Computed values

Ca adatom on the Ca/Si-terminated (001) surface of CrB-type CaSi, bulk-truncated surface by DFT-r2SCAN (remark: not checked against measurements; uses lower magnetic states in which it wasn't relaxed; this ideal face wouldn't be stable in equilibrium) -> E_f^eff at 300 °C (relative to stoichiometric bulk) 0.47 eV
GaP, substitutional Ti on the Ga site, q = +1, n_def = 1 × 10²⁰ cm⁻³, no scattering by free carriers by PBEsol (partly with r²SCAN force constants) + T-matrix and Boltzmann transport (remark: the same calculation in r2SCAN missed its lab check on dopants that give free carriers; the defect's scattering is probably a little low; from a small supercell, whose images affect the defect strongly) -> κ_L (300 K, defect IFC perturbation only) 41.3 W/m-K
subsurface F interstitial at the Si-terminated (112) surface of tetragonal MoSi2, least tightly bound of 4 adsorbed F per cell (4.8 per nm²), incorporated at its most favorable site 2.15 to 4.3 Å into the slab, with the others kept on the surface by RPBE on rescaled rev-vdW-DF2 geometries (remark: the same calculation in rev-vdW-DF2 missed its lab check on pure metals; metastable, as a structure with a displaced host atom lies lower) -> E − E(F on surface) 5.88 eV
amorphous In-Ga oxide (In:Ga = 3:1), O atom (neighbours In at 2.12 Å (which has 5 O), In at 2.21 Å (5 O), In at 2.34 Å (5 O), In at 2.36 Å (6 O); 3.26 Å from the defect) at an O vacancy (charge +1; the missing O was bonded to 1 In and 2 Ga; nearest metals Ga at 1.7 Å, In at 2.1 Å, Ga at 2.4 Å, Ga at 2.7 Å and Ga at 3.5 Å) by HSE06 on r²SCAN geometries (remark: not checked against measurements; a learned potential made the glass; this form is never the stable one in HSE06) -> contact hyperfine parameter for O-17 -45.6 MHz, principal ¹⁷O HFCC (smallest in magnitude) -36.1 MHz, intermediate-magnitude principal value of the ¹⁷O hyperfine tensor -36.4 MHz, principal ¹⁷O hyperfine coupling constant of largest magnitude -64.4 MHz
one Na atom on free-standing pristine monolayer 1H-NbS2 by r²SCAN+rVV10 on rev-vdW-DF2 geometries (remark: this method missed its lab check; noisy, as this method makes the sheet falsely magnetic) -> E_sheet + E_free atom − E_sheet+atom at the most stable site 3.23 eV, penetration transition-state energy vs. free atom 2.91 eV
amorphous Al2O3 with 7.2 OH/nm², reaction SiMe3(OMe) → SiMe3* + OMe* (SiMe3(OMe) = methoxytrimethylsilane), cell footprint 1.11 nm², gas pressure set to 10 Pa by transition-state theory on r²SCAN+rVV10 (remark: this method missed its lab check on sticking probabilities; one patch of a glass that a learned potential made; the product can fall back, so it assumes a further step that takes 1 s; the product is barely a minimum; the slab has a lower form; with estimated vibrations) -> log10 of the site-normalised net rate (s⁻¹) at 150 °C, parallel reactions not considered -14.7, log10 of the site-normalised net rate (s⁻¹) at 250 °C, parallel reactions not considered -14.8, log10 of the site-normalised net rate (s⁻¹) at 350 °C, parallel reactions not considered -14.9, log10 of the site-normalised net rate (s⁻¹) at 450 °C, parallel reactions not considered -14.9
amorphous HfO2 with 6.7 OH per nm², reaction O-H* + Hf(MeCp)2Me2 → O-Hf(MeCp)2Me* + CH4 (Hf(MeCp)2Me2 = dimethylbis(methylcyclopentadienyl)hafnium) at a full inhibitor layer of (dimethylamino)trimethylsilane (bound by SiMe3(NMe2) + H* → SiC3H9* + C2H7N; 2.5 per nm²), 1.19 nm² cell by rev-vdW-DF2//r²SCAN+rVV10 (remark: not checked against measurements; a surface atom is drawn up, over an unknown barrier; an unconfirmed saddle; one patch of a glass that a learned potential made) -> apparent activation energy relative to the separated reactants 1.68 eV, reaction barrier from the adsorbed state 2.34 eV, transition-state destabilization by the inhibitor (positive if raised), inhibited minus uninhibited surface at their respective best sites 1.97 eV
appearance of F⁺ from gaseous NbO2F under electron impact (co-products: NbO2 + 2 e⁻) by PBE0-D3(BJ)//ωB97X-D3(BJ) (remark: not checked against measurements) -> thermochemical threshold at 0 K 23.37 eV
reaction Al(CH3CH(CH2)CH3)Cl2* → AlCl2* + CH3CH(CH2)CH3* on Al/Ni-terminated NiAl(110) by harmonic transition-state theory on optB88-vdW//rev-vdW-DF2 (remark: the same calculation in rev-vdW-DF2 missed its lab check on barriers) -> log10 of the forward rate constant in s⁻¹ at 200 °C 5.0, log10 of the forward rate constant in s⁻¹ at 300 °C 6.4, log10 of the forward rate constant in s⁻¹ at 400 °C 7.3, log10 of the reverse reaction rate per site in s⁻¹ at unit coverages and 300 °C 11.2, log10 of the reaction probability per incident gas molecule at 300 °C 0.0
In-Ga-Zn oxide (amorphous, 1:3:2 metal atomic ratio), O atom (neighbours Ga at 1.86 Å (which has 4 O), In at 2.13 Å (4 O), In at 2.24 Å (6 O); 2.14 Å from the defect) at an O vacancy holding one H (charge 0; as H on metal; the missing O was bonded to 1 In, 1 Ga and 2 Zn; nearest metals Ga at 1.6 Å, Zn at 1.9 Å, In at 2.6 Å, Zn at 2.6 Å and Zn at 3.6 Å) by LAK on r²SCAN geometries (remark: a learned potential made the glass; it may ionize in a larger cell; this form is never the stable one in HSE06) -> N_s↑ − N_s↓ in the atom's PAW sphere 0.007 electrons, p-electron spin moment of the atom within its PAW sphere 0.089 electrons
Cl at the (11-22)[1-100] symmetric tilt grain boundary of hcp Ru, most energetically favourable site, 1 impurity atom per 0.95 nm² by DFT-r2SCAN -> smallest Cl-Ru spacing around the Cl solute 2.29 Å, net atomic charge of the Cl solute (Bader) -0.50 e, Voronoi volume of the Cl solute 14.6 Å3
polar orthorhombic (Pca21) Hf0.5Zr0.5O2 with Ca on 3.12% of the cation sites and compensating vacancies on 1.56% of the O sites, (001) layer under equibiaxial strain of -1%, one Zr16Hf15CaO63 special quasi-random cell, domain-wall-free switching with interchange of spacer and polar sublayers by DFT-r2SCAN (remark: not checked against measurements) -> polarization reversal barrier 56.7 meV per formula unit, energy of the polarization-reversed state with respect to the starting state, for a fixed dopant arrangement 19.6 meV per formula unit, half the switched polarization along c 50.8 μC cm⁻²
reaction MoCp(CO)2(NO)* → Mo(cyclo[CCHCHCHCH])(CO)2(NO)* + H* on Mo(321) by RPBE//rev-vdW-DF2 (remark: it probably has a faster way to split) -> barrier height from the adsorbed reactant to the transition state 1.38 eV, E_TS relative to the gas-phase reactant -1.90 eV
a rearranged form of fluorinated monoclinic ZrO2(-111), with F, after replacing 1.5 O per nm² by 2 F each, 1.33 nm² cell by HSE06//r²SCAN+rVV10 (remark: a rebuilt layer, which a real surface needn't reach) -> VBM of the upper half of the slab vs. vacuum -9.81 eV, LUMO level of the upper half of the slab relative to vacuum -3.77 eV
regular O atom near the interface of HfO2/SiO2 on Si(001), 2.2 Å into the amorphous SiO2 from interface 4, the lower (001) face of Si against SiO2, total charge +1, reaction: H in a bond of the channel → H on the interface's O by HISS (remark: one path at one site in one model; not checked against measurements) -> activation energy of the forward reaction 1.35 eV, back-reaction barrier, E_b,rev 1.44 eV, reaction energy -0.08 eV
gaseous TePh2 by PBE0-D3(BJ) -> interatomic distance between the central tellurium atom and the carbon atom of the ligand 2.107 Å, intrinsic atomic orbital charge on the central Te 0.35 e, atoms-in-molecules (AIM) charge of the central Te atom 0.54 e
gas-phase dissociative ionization e⁻ + In(CH2SiMe3)Cl2 → InCl2⁺ + CH2SiMe3 + 2 e⁻ by ωB97M-V//ωB97X-D3(BJ) (remark: not checked against measurements) -> thermochemical threshold at 0 K 10.89 eV
oxygen substituted for one titanium atom lying 1.3 Å beneath the aluminum-terminated (110) surface of gamma TiAl, O ends up off the lattice site after optimization, indexed with 4 atoms per unit cell by RPBE on rescaled rev-vdW-DF2 geometries (remark: the same calculation in rev-vdW-DF2 missed its lab check on pure metals) -> O_Ti defect formation energy with chemical potentials from gas-phase H2O minus H2 for O and the elemental solid for Ti -0.04 eV, energy of segregation from the corresponding site 4.2 Å deep to this site (negative if favorable) -0.64 eV
polar orthorhombic HfO2 (Pca2₁) with N on 6.25% of anion sites, charge-compensated by vacancies on 3.12% of O sites, stress-free Hf32O58N4 cell, monodomain, 1 = long axis, 3 = polarization direction with fluorite as the nonpolar reference by DFT-r2SCAN (remark: not checked against measurements) -> elastic constant C11 365 GPa, elastic constant C22 431 GPa, elastic constant C33 430 GPa, elastic constant C23 141 GPa, elastic constant C13 108 GPa, elastic constant C12 141 GPa
MoO(HCl)N adsorbate on the mixed molybdenum/nitrogen termination of beta-Mo2N(001) by RPBE//rev-vdW-DF2 (remark: the same calculation in rev-vdW-DF2 missed its lab check; some starts fell apart, so it may be short-lived) -> formation energy w.r.t. Mo(s) + HCl(g) + NH3(g) + H2O(g) + H2(g) 0.24 eV
otherwise clean Si(001)-2×1, reaction H* + H* → H2(g) (recombinative desorption) at facing atoms of two dimer rows (Si-H and Si-H), 2.36 nm² cell by transition-state theory on RPBE//r²SCAN+rVV10 (remark: r2SCAN+rVV10 missed its lab check on barriers; a bare dimer is flat rather than buckled in some state; a spin crossing wasn't calculated; a state with two lone dangling bonds may have a lower, spin-polarized form; its electronic state is in doubt) -> lg(k/s⁻¹) at 400 °C -3.4, lg(k/s⁻¹) at 600 °C 0.5, lg(k/s⁻¹) at 800 °C 2.9, lg(k/s⁻¹) at 1000 °C 4.6
organosilica glass (SiCOH) with Si:CH3 = 3:2 (model composition Si27C18O45H54), reaction Si-O + H2 → Si-H + H-O of one molecule with one Si-O bond, single representative site in the absence of the molecule, bond length 1.61 Å, bond angle 145° at O, nearest neighbors 4 O for the attacked Si and 2 Si for the leaving O by r²SCAN+rVV10 (remark: the glass is a bond-switching model) -> net atomic charge on the attacked Si (Bader) 3.27 e, Bader charge of the leaving oxygen -1.64 e
Er-doped monoclinic ZrO2 (P21/c) with Er on 6.25% of cation sites and charge-compensating vacancies on 1.56% of O sites, cell and ions relaxed to zero stress, single Zr30Er2O63 SQS cell by DFT-HSE06 (remark: not checked against measurements; 4f levels left out) -> calculated E_gap (counting any defect levels) 5.20 eV
polar Pca2_1 Hf0.5Zr0.5O2(001) slab between the (110) faces of two molybdenum electrodes shorted together, 8 cation planes thick, ordered alloy, bcc Mo strained to fit the film, abrupt single-domain model, polarization counted from cubic fluorite, with 1/6 O added for each outermost cation at its top interface, polarized away from the top interface, planes counted from the interface that the polarization points away from by r²SCAN+rVV10 (remark: not checked against measurements) -> electronic density of states D(E_F) in cation layer 1 0.091 per eV per cation, electronic density of states D(E_F) in cation layer 2 0.0055 per eV per cation, electronic density of states D(E_F) in cation layer 3 0.00030 per eV per cation, electronic density of states D(E_F) in cation layer 4 2.6e-05 per eV per cation, electronic density of states D(E_F) in cation layer 5 4.7e-05 per eV per cation, electronic density of states D(E_F) in cation layer 6 0.00069 per eV per cation